Simulation summary

compound  symmetry  case  lab value  theory  remark  surface energy [J/m2]
CGeSi₂  Cm  (010) slab, 6.9 Å thick layer  -  GGA-PBEsol  -  0.78
HfO₄Ti  P4̄2₁m  (100) slab, 9.4 Å thick layer  -  GGA-PBEsol  -  1.04
Nb2WCN2  P3m1  (11-20) surface, 4.4 Å film  -  GGA-PBE  -  3.04
GeNiPdSi  Pmn2₁  (010) slab, 5.7 Å thick layer  -  GGA-PBE  -  1.22
fluorite-type F₂Sr  -  (111) slab, 10.0 Å thick layer  surface energy 0.42 J/m² (single crystal, (111) face, cleavage)  PET-MAD-S 1.6 (machine-learned potential)  -  0.45
CdO  Fm3̄m  (001) slab, 18.8 Å thick layer  CdO (Fm-3m): mean surface energy 0.5 J/m² (rough surface enthalpy from heat of dissolution of powder, heat of solution calorimetry)  r²SCAN  -  0.77
GaMoSi  P3₂12  (0001) slab, 11.0 Å thick layer  -  RPBE  doubtful: it includes the strain energy of another functional's geometry  1.78
Al₂Ga₂GePd  R3m  (112̄0) slab, 6.4 Å thick layer  -  MACE-MPA-0 (machine-learned potential)  -  0.71
InN₄ScY₂  I4/mmm  (100) slab, 11.9 Å thick layer  -  DFT-LDA  doubtful: it includes the strain energy of another functional's geometry  1.23
double perovskite La₂LiO₆Ta  -  (010) slab, 11.5 Å thick layer  -  SevenNet-l3i5 (machine-learned potential)  -  0.92
C₂SiTa  R3m  (112̄0) slab, 6.4 Å thick layer  -  GGA-PBEsol  -  2.06
tetragonal WSi2  I4/mmm  (001) surface, 3.9 Å film  -  GGA-PBE  -  2.36
HfTiGe2  P21/m  (010) surface, 11.4 Å film  -  GGA-PBEsol  -  1.74
Ge₂Ni₂Sr  I4/mmm  (100) slab, 8.4 Å thick layer  -  GGA-PBEsol  doubtful: it includes the strain energy of another functional's geometry  1.16
RuCuAl4  I422  (100) surface, 5.9 Å film  -  GGA-PBEsol  -  1.87
orthorhombic ClNaO₄  Cmcm  (001) slab, 10.7 Å thick layer  -  MACE-MPA-0 (machine-learned potential)  -  0.16
Nb₃W  Fm3̄m  (110) slab, 4.6 Å thick layer  -  PET-MAD-S 1.6 (machine-learned potential)  -  2.53
In3AlP4  P3m1  (11-20) surface, 10.2 Å film  -  PET-OMat-S+D3(BJ) (machine-learned potential)  -  0.77
Hf₃Sb  P6₃/mmc  (0001) slab, 10.3 Å thick layer  -  GGA-PBEsol  doubtful: it includes the strain energy of another functional's geometry  1.31
tetragonal GeO₂  -  (110) slab, 12.5 Å thick layer  -  MACE-MPA-0 (machine-learned potential)  -  0.92
PbSn  R-3m  (11-20) surface, 10.2 Å film  -  GGA-PBE  doubtful: it includes the strain energy of another functional's geometry  0.31
InS₂Tl-III  -  (112̄0) slab, 7.7 Å thick layer  -  GGA-PBEsol  -  0.35
Ni2GeSi  Pmc21  (010) surface, 5.8 Å film  -  GGA-PBE  -  1.90
α-Zr  -  (101̄0) slab, 8.3 Å thick layer  Zr (α (hcp), P63/mmc): mean surface energy 1.9 J/m²  GGA-PBEsol  -  1.85